tetragonal intermetallic MgHfZn (No. 129)
functional: BLYP
volume: 19.8 Å³/atom

orthorhombic LaSeCl (No. 62)
functional: GW (G₀W₀@HSE06)
calculated band gap: 2.60 eV

rhombohedral intermetallic LaAuCu2 (No. 160)
functional: DFT-PBEsol
elastic constant C13: 65.87 GPa
elastic constant C33: 121.5 GPa
elastic constant C44: 26.71 GPa
Poisson's ratio (Hill average): 0.351
longitudinal speed of sound in a polycrystal: 3.660 km/s
transverse speed of sound in a polycrystal: 1.754 km/s

triclinic Ga2Al2TeS3Se2 (No. 1)
functional: revTPSS
calculated smallest direct gap: 2.062 eV

cubic intermetallic Co7Al (No. 225)
functional: MEAM (force field)
remark: without LO-TO splitting
top optical phonon: 312 cm-1

tetragonal intermetallic Ti3PdAg2 (No. 123)
functional: DFT (LDA)
net moment: 0.00 μB/atom

tetragonal intermetallic CaNb2Ru3 (No. 123)
functional: rev-vdW-DF2
volume: 17.2 Å³/atom

orthorhombic intermetallic MoCo2 (No. 71), +1% isotropic strain within the (001) plane
functional: DFT-PBEsol
net moment: 0.35 μB/atom

MgZr4Cu (P4/mmm)
functional: r2SCAN+SOC
energy of formation: -0.07 eV/atom

trigonal TiSi3C4 (No. 156), under 7.5 GPa pressure
functional: GFN1-xTB (tight binding)
calculated band gap: 0.50 eV

rhombohedral tantalum molybdenum chromium oxide (TaMo2CrO6) (No. 146)
functional: DFT-PBEsol
remark: doubtful
transverse speed of sound in a polycrystal: 3.208 km/s
elastic Debye temperature: 493.2 K

Ru2Ge (Fm-3m)
functional: BEEF-vdW
lowest optical phonon at the zone centre (negative if imaginary): 154.3 cm⁻¹

tetragonal intermetallic TaMo5Ir2 (No. 115)
functional: DFT-PBEsol
elastic constant C33: 526.5 GPa
elastic constant C44: 87.21 GPa
Poisson's ratio (Hill average): 0.321
longitudinal speed of sound in a polycrystal: 5.686 km/s
transverse speed of sound in a polycrystal: 2.922 km/s
elastic Debye temperature: 392.1 K

cubic cobalt indium nitride (Co3InN) (No. 221)
functional: DFT (LDA)
net moment: 0.44 μB/atom

hexagonal silver gold iodide (AgAuI2) (No. 194), at the lattice parameters of KAuI2
functional: DFT-PBEsol
lowest optical phonon at the zone centre (negative if imaginary): -63.11 cm⁻¹
mean electronic relative permittivity: 4.105
long-wavelength refractive index (mean over directions): 2.026

trigonal cesium rubidium zinc phosphide (CsRbZn2P2) (No. 164)
functional: HSEsol
calculated band gap: 1.18 eV